When a Cl atom (bonded to Al; accepting an H bond from O; one of 2 alike) of intact adsorbed AlCl3 on (101) face of alpha-cristobalite SiO$_{2}$ carrying 4.9 hydroxyls per square nanometre as single silanols (adsorption density 0.61 nm⁻²) is calculated with HSE06 ΔSCF on r²SCAN+rVV10 geometries (remark: its lab check passed, but had no case like this), the Cl 2p3/2 binding energy (referenced to the vacuum level of the adsorbate-free surface, calibrated to one measured line) is 205.01 eV.

We ran B3LYP-D4/C-PCM on the first intermediate in the aqueous cleavage of the Si-O bond of Si(OH)3-OAs(OH)2 (a cluster model of arsenic-doped oxide) by H3PO4 (3 further explicit waters, etchant at 1 mol/L, associative path; at this point: adduct) and found that its Si–O distance to the leaving group is 1.684 Å.

We ran r²SCAN+rVV10 on magnesium-doped wurtzite ZnO (50% of cation sites) with dopants only in alternate basal planes (no external stress, supercell composition Zn$_{24}$Mg$_{24}$O$_{48}$) and found that its effective coordination of Mg atoms is 4.0, its average first-shell bond length of Mg is 1.962 Å, its effective coordination of Zn atoms is 4.0, its average first-shell bond length of Zn is 1.975 Å, its effective coordination of O atoms is 4.0 and its average first-shell bond length of O is 1.969 Å.

When the aqueous cleavage of the Si-O bond of Si(OH)-O at a corner of the cube Si8O12, whose other corners bear H (a cluster model of SiO2) by HF2⁻ (associative pathway, 3 additional explicit waters, etchant concentration 1 mol/L) is calculated with LC-ωPBE-D3(BJ)/SMD//B3LYP-D4 (remark: this method missed its lab check; the change with temperature is unreliable), the per-bond log10 TST rate (rate in s⁻¹) for 1 M etchant at T = 80 °C is 2.3.

We ran B2GP-PLYP-D3(BJ)//ωB97X-D3(BJ) on gaseous Co(OAc)⁻ (quartet, rearranged, anion of: (acetato)cobalt) (remark: the doublet is spin-contaminated, so the true gap may differ much) and found that its electronic energy difference E(doublet) − E(quartet) is 0.27 eV.

When the second TS of H$_{2}$SO$_{4}$-promoted hydrolytic Si–N bond scission in aqueous Si(NH$_{2}$)$_{3}$-NH$_{2}$ (a molecular model of silicon nitride) (3 further explicit waters, etchant at 1 mol/L, its parts already together, associative path; at this point: H transfer) is calculated with B3LYP-D4/C-PCM, the Si–N distance to the leaving group is 2.011 Å and the modulus of the imaginary frequency ω$_{i}$ is 511 1/cm.

When [In(CH$_{4}$N$_{2}$O)(H$_{2}$O)$_{5}$]³⁺ dissolved in water (octahedral, singlet, ligand bound by 1 carbonyl O; ligand, in any protonation state: urea) is calculated with B3LYP-D4/C-PCM with no outer waters, the bond length r(O-H) at the H bearing the most positive charge is 0.974 Å, the ZPE is 495.9 kJ/mol and the coordination number of indium is 6.

We ran r²SCAN+rVV10//rev-vdW-DF2 on Rh(211) with adsorbed BCl$_{2}$ (remark: the same calculation in rev-vdW-DF2 missed its lab check; some starts fell apart, so it may be short-lived; the slab's lower magnetic state isn't used) and found that its formation energy relative to HCl(g), BH$_{3}$(g) and H$_{2}$(g) is -3.84 eV.

When a Ga atom (bonded to 4 O; 3.03 Å from the defect) at interstitial H (charge -1; as H on metal; nearest metals Ga at 1.6 Å, Ga at 2.4 Å, Ga at 2.9 Å, Ga at 3.0 Å and Zn at 3.1 Å) in amorphous ternary oxide containing gallium and zinc in a mole ratio of 5 to 1 is calculated with r2SCAN (remark: such values missed their lab check; a learned potential made the glass; usually not the lowest form at this charge), the ⁷¹Ga quadrupole coupling C_Q (eQV_zz/h) is 17.1 MHz and the electric field gradient asymmetry parameter is 0.29.

When an O atom (bonded to 3 In and 1 Zn at 2.02 to 2.19 Å) in amorphous ternary oxide containing indium and zinc in a mole ratio of 1 to 1 (pristine structure from quench run 3) is calculated with r2SCAN (remark: such values missed their lab check; a learned potential made the glass), the ¹⁷O quadrupolar coupling constant C_Q is -3.02 MHz and the electric field gradient asymmetry parameter is 0.80.

We ran r²SCAN+rVV10 on HBr/anatase-TiO$_{2}$(101) (coverage 0.9 nm⁻², clean starting surface) (cell area 1.16 nm²) and found that its mean net atomic charge (Bader) before modification, surface O that gains 1 added H neighbors is -1.04 e, its ⟨q$_{Bader}$⟩ after modification, surface O coordinated by 1 added H is -1.24 e, its d$_{bb}$(O–Ti), mean over intact back bonds, before modification, surface O bonded to 1 added H is 1.829 Å and its mean bond distance from surface O carrying 1 added H to its back-bonded Ti neighbours, intact bonds, after modification is 2.008 Å.

When aqueous-phase [Zn(C$_{2}$H$_{2}$N$_{3}$)(H$_{2}$O)$_{5}$]+ (octahedral, singlet, ligand bound by 1 ring N; ligand, in any protonation state: 1,2,4-triazole) is calculated with ωB97M-V/SMD//B3LYP-D4 with 12 explicit outer waters, the intrinsic atomic orbital charge summed over the explicit outer waters is 0.26 e.